First-principles data

| Crystal | Symmetry | System | Functional | Work function [eV] | expt. |
|---|---|---|---|---|---|
| Sc₈Te₃(100) surface | C2/m, monoclinic | Sc termination above Sc and Sc | r2SCAN | 3.48 | - |
| antiperovskite SnBa₃O(111) surface | Pm3̄m, cubic | O termination above Ba₃Sn | r2SCAN+rVV10 | 2.93 | - |
| Gd₂CBr(0001) surface | P6₃/mmc, hexagonal | half a layer of Br termination above Gd | r2SCAN | 3.97 | - |
| CaCu5-type Pt₅Nd(0001) surface | - | 3 Pt termination above NdPt₂ | r2SCAN | 5.46 | - |
| Al₃Ru₄Ti(001) surface | I4/mmm, tetragonal | 2 Ru termination above TiAl | r2SCAN | 4.08 | - |
| AlCrCo₂(111) surface | Fm3̄m, cubic | Co termination above Al | r2SCAN | 3.71 | - |
| Bi10Se3 | R-3m | (10-11) surface, ending in Se over Bi and Bi | r2SCAN+rVV10 | 4.25 | - |
| Pd₉Zr₅P₇(102) surface | Amm2, orthorhombic | Pd₂P₄ termination above 2 Zr | r2SCAN | 4.44 | - |
| Pd₅Sr(101̄0) surface | P6/mmm, hexagonal | Pd termination above 2 Pd | r2SCAN | 5.27 | - |
| LuFe2Si2 | I4/mmm | (001) surface, ending in Lu over Si | r2SCAN | 2.71 | - |
| Ir₇Fe(111) surface | Fm3̄m, cubic | 4 Ir termination above FeIr₃ | r2SCAN | 5.47 | - |
| Ba3Sn5 | Cmcm | (001) surface, ending in 2 Ba over Sn | r2SCAN | 2.25 | - |
| Zn₄Th(001) surface | I4/mmm, tetragonal | half a layer of Zn termination above Th | r2SCAN | 3.86 | - |
| Ni₂SrB₂(110) surface | Cmcm, orthorhombic | 2 B termination above SrNi₂ | r2SCAN | 3.80 | - |
| TiS(101̄1) surface | P6₃/mmc, hexagonal | half a layer of Ti termination above S | r2SCAN | 2.76 | - |
| In₂ZnMg₃(103) surface | P4/mmm, tetragonal | Mg termination above In | r2SCAN | 3.84 | - |
| NbTi₇N₈(110) surface | Fm3̄m, cubic | Ti₃NbN₄ termination above Ti₄N₄ | r2SCAN | 3.13 | - |
| Ru₃Co(101̄0) surface | P6̄m2, hexagonal | 2 Ru termination above CoRu | r2SCAN | 4.62 | - |
| SrCa3IrO6 | C2 | (010) surface, ending in Ca2O2 over Ca | r2SCAN | 3.18 | - |
| Ni₄Ca₃Si₄(110) surface | I4̄3m, cubic | half a layer of Ca termination above Si | r2SCAN | 2.92 | - |
| Al₈ScCa₃(0001) surface | R3m, rhombohedral | Ca termination above Al, Ca, 3 Al and Sc | r2SCAN | 2.76 | - |
| CuPdLa₂(011) surface | Amm2, orthorhombic | La termination above Pd | r2SCAN | 2.38 | - |
| Ni₂CsF₆(110) surface | Fd3̄m, cubic | half a layer of F termination above Ni | r2SCAN | 6.66 | - |
| Bi₂Sc₂BaS(100) surface | P4/mmm, tetragonal | half a layer of BaScS termination above ScBi₂ | r2SCAN+rVV10 | 2.57 | - |
| Zr₃SiC(010) surface | Cmcm, orthorhombic | 2 Si termination above 2 Zr | r2SCAN | 4.84 | - |
| CrB₂(0001) surface | P6₃/mmc, hexagonal | B termination above B | r2SCAN | 5.47 | CrB2 (P6/mmm): work function 3.2 eV (298 K) |
| Al₇Au₃Ca(112̄3) surface | R3̄c, rhombohedral | Al termination above 2 Al | r2SCAN | 4.30 | - |
| Cr₂InSe₄(111) surface | Fd3̄m, cubic | In termination above 3 Se | r2SCAN | 5.03 | - |
| Bi₂ZnSr(001) surface | I4/mmm, tetragonal | half a layer of Sr termination above Bi | r2SCAN+rVV10 | 2.85 | - |
| Hf₂Y₂N₃(100) surface | C2/m, monoclinic | Hf termination above 2 N | r2SCAN | 3.96 | - |
| SnMnBiO₆(210) surface | P4₂nm, tetragonal | O termination above O, O (out of BiMnSnO₂) and BiMnSn | r2SCAN | 6.16 | - |
| LiCa2Si3 | Pnnm | (110) surface, ending in Ca over Si and Ca | r2SCAN | 3.20 | - |